Task: estimate the r2SCAN, with independent particles result for Nd<sub>3</sub>Ni<sub>2</sub>Ge<sub>2</sub> [Pbcm] (gap: HSE06).
Answer: absorber thickness for OD = 3 at λ = 193 nm 49 nm, optical constant n of the film at a wavelength of 193 nm 1.45 and film extinction coefficient at 193 nm 2.24

Q: What does r2SCAN, with independent particles give for hexagonal FeGe [P6/mmm] (gap: HSE06)?
A: The absorber thickness for OD = 3 at λ = 193 nm is 43 nm, the optical constant n of the film at a wavelength of 193 nm is 1.63 and the film extinction coefficient at 193 nm is 2.49.

Task: estimate the r2SCAN+rVV10, with independent particles result for TiNb<sub>2</sub>C<sub>3</sub> [C2/m] (gap: HSE06).
Answer: absorber thickness for OD = 3 at λ = 193 nm 42 nm, optical constant n of the film at a wavelength of 193 nm 2.10 and film extinction coefficient at 193 nm 2.48

Task: estimate the r2SCAN, with independent particles result for Sr<sub>2</sub>CuCoN<sub>2</sub> [P4<sub>2</sub>/mnm] (gap: HSE06).
Answer: absorber thickness for OD = 3 at λ = 193 nm 111 nm, optical constant n of the film at a wavelength of 193 nm 1.48 and film extinction coefficient at 193 nm 0.97

Q: What does PBEsol, with independent particles give for MgRuSn4 [I4/mcm] (gap: HSE06)?
A: The absorber thickness for OD = 3 at λ = 193 nm is 46 nm, the optical constant n of the film at a wavelength of 193 nm is 0.71 and the film extinction coefficient at 193 nm is 2.47.

Q: What does r2SCAN+rVV10 with the gap of HSE06, with independent particles give for SnIrTe [P2<sub>1</sub>/c] (gap: HSE06)?
A: The absorber thickness for OD = 3 at λ = 193 nm is 41 nm, the optical constant n of the film at a wavelength of 193 nm is 1.61 and the film extinction coefficient at 193 nm is 2.61.

Task: estimate the r2SCAN, with independent particles result for La<sub>5</sub>AuIn<sub>2</sub> [I4/mcm] (gap: HSE06).
Answer: absorber thickness for OD = 3 at λ = 193 nm 55 nm, optical constant n of the film at a wavelength of 193 nm 1.04 and film extinction coefficient at 193 nm 2.05

Q: What does r2SCAN, with independent particles give for Zr<sub>2</sub>ZnN [Cmcm] (gap: HSE06)?
A: The absorber thickness for OD = 3 at λ = 193 nm is 50 nm, the optical constant n of the film at a wavelength of 193 nm is 2.01 and the film extinction coefficient at 193 nm is 2.10.

Task: estimate the r2SCAN, with independent particles result for T′-Sm2CuO4 [I4/mmm] (gap: own).
Answer: absorber thickness for OD = 3 at λ = 193 nm 122 nm, optical constant n of the film at a wavelength of 193 nm 2.57 and film extinction coefficient at 193 nm 0.84

Q: What does PBEsol, with independent particles give for LuTaC<sub>2</sub> [R-3m] (gap: HSE06)?
A: The absorber thickness for OD = 3 at λ = 193 nm is 53 nm, the optical constant n of the film at a wavelength of 193 nm is 2.26 and the film extinction coefficient at 193 nm is 1.96.

Task: estimate the PBEsol, with independent particles result for Sm<sub>3</sub>Co<sub>6</sub>Sn<sub>5</sub> [Immm] (gap: HSE06).
Answer: absorber thickness for OD = 3 at λ = 193 nm 47 nm, optical constant n of the film at a wavelength of 193 nm 1.56 and film extinction coefficient at 193 nm 2.28

Q: What does r2SCAN+rVV10, with independent particles give for Sc<sub>2</sub>SbTe [P6<sub>3</sub>/mmc] (gap: HSE06)?
A: The absorber thickness for OD = 3 at λ = 193 nm is 53 nm, the optical constant n of the film at a wavelength of 193 nm is 1.77 and the film extinction coefficient at 193 nm is 2.04.

Q: What does r2SCAN+rVV10, with independent particles give for stannite-type Cu<sub>2</sub>CdSnTe<sub>4</sub> (gap: own)?
A: The absorber thickness for OD = 3 at λ = 193 nm is 51 nm, the optical constant n of the film at a wavelength of 193 nm is 1.48 and the film extinction coefficient at 193 nm is 2.14.

Q: What does PBEsol, with independent particles give for Zr<sub>3</sub>CBi [Cmcm] (gap: HSE06)?
A: The absorber thickness for OD = 3 at λ = 193 nm is 43 nm, the optical constant n of the film at a wavelength of 193 nm is 1.76 and the film extinction coefficient at 193 nm is 2.47.

Task: estimate the PBEsol, with independent particles result for Ca<sub>3</sub>Ni<sub>4</sub>Si<sub>4</sub> [Immm] (gap: HSE06).
Answer: absorber thickness for OD = 3 at λ = 193 nm 64 nm, optical constant n of the film at a wavelength of 193 nm 1.64 and film extinction coefficient at 193 nm 1.68

Q: What does r2SCAN+rVV10, with independent particles give for Hf<sub>3</sub>CBi [Cmcm] (gap: HSE06)?
A: The absorber thickness for OD = 3 at λ = 193 nm is 49 nm, the optical constant n of the film at a wavelength of 193 nm is 1.98 and the film extinction coefficient at 193 nm is 2.17.

Task: estimate the PBEsol, with independent particles result for CaAuBi [F-43m] (gap: HSE06).
Answer: absorber thickness for OD = 3 at λ = 193 nm 56 nm, optical constant n of the film at a wavelength of 193 nm 0.98 and film extinction coefficient at 193 nm 2.00

Q: What does r2SCAN, with independent particles give for Mg<sub>2</sub>Ag<sub>6</sub>In [P4<sub>2</sub>/mnm] (gap: HSE06)?
A: The absorber thickness for OD = 3 at λ = 193 nm is 92 nm, the optical constant n of the film at a wavelength of 193 nm is 0.88 and the film extinction coefficient at 193 nm is 1.23.

Task: estimate the r2SCAN, with independent particles result for Sc<sub>3</sub>Al [P6<sub>3</sub>/mmc] (gap: HSE06).
Answer: absorber thickness for OD = 3 at λ = 193 nm 48 nm, optical constant n of the film at a wavelength of 193 nm 1.53 and film extinction coefficient at 193 nm 2.24

Task: estimate the r2SCAN, with independent particles result for ScTiO [P4/nmm] (gap: HSE06).
Answer: absorber thickness for OD = 3 at λ = 193 nm 87 nm, optical constant n of the film at a wavelength of 193 nm 1.38 and film extinction coefficient at 193 nm 1.25

Q: What does r2SCAN, with independent particles give for tetragonal RuSbO4 [I4_1md] (gap: own)?
A: The absorber thickness for OD = 3 at λ = 193 nm is 84 nm, the optical constant n of the film at a wavelength of 193 nm is 2.46 and the film extinction coefficient at 193 nm is 1.23.

Task: estimate the r2SCAN+rVV10, with independent particles result for Hf<sub>3</sub>ZnO [Cmcm] (gap: HSE06).
Answer: absorber thickness for OD = 3 at λ = 193 nm 64 nm, optical constant n of the film at a wavelength of 193 nm 1.73 and film extinction coefficient at 193 nm 1.67

Task: estimate the r2SCAN+rVV10, with independent particles result for PtCdBi [F-43m] (gap: HSE06).
Answer: absorber thickness for OD = 3 at λ = 193 nm 54 nm, optical constant n of the film at a wavelength of 193 nm 1.10 and film extinction coefficient at 193 nm 2.08

Task: estimate the PBEsol, with independent particles result for Cr2Ru [I4/mmm] (gap: HSE06).
Answer: absorber thickness for OD = 3 at λ = 193 nm 43 nm, optical constant n of the film at a wavelength of 193 nm 0.85 and film extinction coefficient at 193 nm 2.64

Q: What does r2SCAN, with independent particles give for MnP-type MoAs (gap: HSE06)?
A: The absorber thickness for OD = 3 at λ = 193 nm is 38 nm, the optical constant n of the film at a wavelength of 193 nm is 2.14 and the film extinction coefficient at 193 nm is 2.72.

Task: estimate the r2SCAN+rVV10, with independent particles result for Hf2NiAs [P21/m] (gap: HSE06).
Answer: absorber thickness for OD = 3 at λ = 193 nm 48 nm, optical constant n of the film at a wavelength of 193 nm 2.12 and film extinction coefficient at 193 nm 2.18

Task: estimate the r2SCAN with the gap of HSE06, with independent particles result for tetragonal Cs3MnH5 [I4/mcm] (gap: HSE06).
Answer: absorber thickness for OD = 3 at λ = 193 nm 170 nm, optical constant n of the film at a wavelength of 193 nm 1.81 and film extinction coefficient at 193 nm 0.62

Task: estimate the r2SCAN, with independent particles result for Zr4Pd2O [Fd-3m] (gap: HSE06).
Answer: absorber thickness for OD = 3 at λ = 193 nm 54 nm, optical constant n of the film at a wavelength of 193 nm 1.56 and film extinction coefficient at 193 nm 2.00